DFT results

crystal & symmetry & theory & result \\
\hline
lithium phosphorodifluoridate & Cmcm, No. 63 & HSE06 & theoretical minimum direct energy gap 7.84 eV \\
Li$_{3}$AuC$_{4}$ & I4/mmm, No. 139 & DD-r2SCANH with spin-orbit coupling & theoretical energy band gap 2.70 eV \\